With BEEF-vdW against the same mixture, we obtain for LaBi2 (C2/m) (compare: mixture) a BEEF-vdW decomposition energy ΔEd (compound minus competing-phase mixture) of -24 meV/atom.
Calculations on BaMgSiS4 (I-4) with HSE06 yield a calculated energy band gap of 4.0 eV.
With r2SCAN+U, we obtain for MnSeO3 (Cc) a ΔEf of -1.4 eV per atom. Experimentally, MnSeO3 (amorphous) has a formation enthalpy of -165.9 kcal/mol (298 K, solution calorimetry).
With r2SCAN, we obtain for Li4Ta2O7 (I4/mmm) a volume per atom of 11 Å^3/atom.
With r2SCAN, we obtain for SrMo2O4 (P21/m) a ΔEf of -2.2 eV per atom.
With r2SCAN+U, we obtain for FeVF6 (R-3) a volume per atom of 13 Å^3/atom.
Calculations on Fe4O5 (Cmcm) with r2SCAN+U yield a maximum magnetic moment on an individual atom of 3.95 μB, a saturation magnetisation μ_0M_s of 0.00 T, an absolute DOS spin polarization at EF of 99 % and an energy change from FM to the most stable non-FM ordering of -48 meV per magnetic atom.
With PBE, we obtain for BaNiCrF7 (Imma) a ΔEf of -2.7 eV per atom.
Calculations on NaBiHf2O6 (Pmc21) with a fit to the RPA's screening (on r2SCAN's bands) yield a screening wavenumber of 1.38 Å⁻¹.
With PBEsol+DMFT at 600 K, paramagnetic, we obtain for LiMn4CrO6 (C2) (double counting: following, kelvin: 600) a paramagnetic DFT+DMFT gap of 3.0 eV, a largest long-lived local moment along one axis in paramagnetic DMFT of 4.8 μB and a largest unscreened (instantaneous) local moment along one axis within DMFT of 4.85 μB.
With the learned potential PET-MAD, at its own relaxed structure and not DFT's, we obtain for Tl6HfI10 (P-1) a volume after relaxation with a machine learning potential of 47.77 Å^3/atom, a formation energy from a machine learning potential at its own optimized geometries of -0.834 eV per atom and a ML-potential decomposition energy (negative if stable, all structures relaxed with the same potential) of 37 meV/atom.
Calculations on Sr2Ca4N3 (C2/m) with r2SCAN+rVV10 yield a volume per atom of 26 Å^3/atom.